DFT results

formula & symmetry & system & method & result \\
\hline
tetragonal LiMgLaPd$_{2}$ & I-4m2 & +1.6% strain along [100], no Poisson relaxation & PET-OMAD-S (machine-learned potential) & lowest optical-branch frequency at the BZ center (negative for an imaginary mode) 69.91 1/cm \\
orthorhombic Ir$_{2}$GeSb & Pmc2$_{1}$ & - & PET-OMAD-S (machine-learned potential) & lowest optical-branch frequency at the BZ center (negative for an imaginary mode) 69.32 1/cm \\
YGa3N4 & Pmm2 & on the lattice of InGa3N4 & BEEF-vdW & lowest optical-branch frequency at the BZ center (negative for an imaginary mode) 104.4 1/cm \\
rhombohedral Eu$_{2}$CuZn & R3m & - & HSE06+D3(BJ) & lowest optical-branch frequency at the BZ center (negative for an imaginary mode) 50.19 1/cm \\
RbNa2CuO2 & I4mm & - & PBEsol & lowest optical-branch frequency at the BZ center (negative for an imaginary mode) 68.04 1/cm; mean electronic dielectric constant ε$_{∞}$ 3.498; lattice thermal conductivity (κ$_{xx}$ + κ$_{yy}$ + κ$_{zz}$)/3 at 300 K 1.351 W m-1 K-1; lattice thermal conductivity κ$_{⊥}$ (normal to c) at 300 K 1.552 W m-1 K-1; lattice thermal conductivity κ$_{L}$ along c at 300 K 0.951 W m-1 K-1; average κ$_{L}$ at 300 K (isotopically pure) 1.353 W m-1 K-1 \\
W2TiMoTe8 & P-6m2 & -1.5% uniaxial strain along [11-20] & rVV10 & lowest optical-branch frequency at the BZ center (negative for an imaginary mode) 13.35 1/cm \\
CsYHgBr6 & P312 & at 3 GPa & r²SCAN & lowest optical-branch frequency at the BZ center (negative for an imaginary mode) -31.16 1/cm; mean electronic dielectric constant ε$_{∞}$ 3.538; long-wavelength refractive index n$_{∞}$ averaged over polarisation directions 1.881; double refraction (n$_{e}$ − n$_{o}$) -0.084 \\
trigonal SrMgZn$_{2}$Ge$_{2}$ & P-3m1 & (0001) in-plane biaxial strain of -0.8% & PET-MAD-S 1.6 (machine-learned potential) & lowest optical-branch frequency at the BZ center (negative for an imaginary mode) 72.78 1/cm \\
MoSi2-type Au$_{2}$Al & I4/mmm & - & HSE06 & lowest optical-branch frequency at the BZ center (negative for an imaginary mode) 85.51 1/cm \\
HfSnS2Se2 & Imm2 & - & r²SCAN & lowest optical-branch frequency at the BZ center (negative for an imaginary mode) 36.58 1/cm; lattice thermal conductivity (κ$_{xx}$ + κ$_{yy}$ + κ$_{zz}$)/3 at 300 K 1.796 W m-1 K-1; average κ$_{L}$ at 300 K (isotopically pure) 1.801 W m-1 K-1 \\
tetragonal SrMg$_{2}$InAl & I4mm & - & PBEsol & lowest optical-branch frequency at the BZ center (negative for an imaginary mode) 91.40 1/cm; ρ$_{ab}$ (phonon-limited, 300 K) 18.20 μΩ cm; phonon-limited resistivity along the c axis at 300 K 16.75 μΩ cm; electron-phonon coupling parameter 0.355; electronic mean free path at T = 300 K 9.117 nm \\
hexagonal RhCu$_{3}$ & P-6m2 & - & PBEsol & lowest optical-branch frequency at the BZ center (negative for an imaginary mode) 78.66 1/cm; ρ$_{ab}$ (phonon-limited, 300 K) 7.217 μΩ cm; phonon-limited resistivity along the c axis at 300 K 9.536 μΩ cm; electron-phonon coupling parameter 0.329; electronic mean free path at T = 300 K 10.70 nm \\
cubic Pt$_{3}$Al & Pm-3m & (110) in-plane biaxial strain of +0.8% & HISS+SOC & lowest optical-branch frequency at the BZ center (negative for an imaginary mode) 111.2 1/cm \\
SrScZn2Ga2 & P-3m1 & - & LDA & lowest optical-branch frequency at the BZ center (negative for an imaginary mode) 97.12 1/cm \\
rhombohedral CoNi$_{2}$Ag & R-3m & - & r²SCAN & lowest optical-branch frequency at the BZ center (negative for an imaginary mode) 64.84 1/cm \\
Cu2SiS3 & Imm2 & on the lattice of Cu2GeS3 & PBEsol & lowest optical-branch frequency at the BZ center (negative for an imaginary mode) 75.49 1/cm \\
Na3AsS4 & Pmn21 & - & r²SCAN & lowest optical-branch frequency at the BZ center (negative for an imaginary mode) 38.10 1/cm \\
stannite-type Cu$_{2}$CdGeTe$_{4}$ & - & external pressure of 1 GPa & MACE-MPA-0+D3(BJ) (machine-learned potential) & lowest optical-branch frequency at the BZ center (negative for an imaginary mode) 36.05 1/cm \\
infinite-layer SrCuO$_{2}$ & P4/mmm & sheared by +4.5% between the [110] and [001] axes & PET-OMAD-S (machine-learned potential) & lowest optical-branch frequency at the BZ center (negative for an imaginary mode) 136.0 1/cm \\
YAsO4 & I41/a & on the lattice of ScAsO4 & r²SCAN & lowest optical-branch frequency at the BZ center (negative for an imaginary mode) 163.9 1/cm \\
BiVO4 & I41/a & on the lattice of YVO4 & SevenNet-0 (machine-learned potential) & lowest optical-branch frequency at the BZ center (negative for an imaginary mode) 83.85 1/cm \\
orthorhombic Li$_{2}$GeSe$_{2}$Te & Imm2 & +3% biaxial strain in (001), no Poisson relaxation & r²SCAN & lowest optical-branch frequency at the BZ center (negative for an imaginary mode) 63.36 1/cm \\
tetragonal TiAgZnSn & P4mm & - & PET-OMAD-S (machine-learned potential) & lowest optical-branch frequency at the BZ center (negative for an imaginary mode) 56.72 1/cm \\
trigonal NbWSSe$_{3}$ & P3m1 & external pressure of 8 GPa & GFN1-xTB (tight binding) & lowest optical-branch frequency at the BZ center (negative for an imaginary mode) 42.69 1/cm \\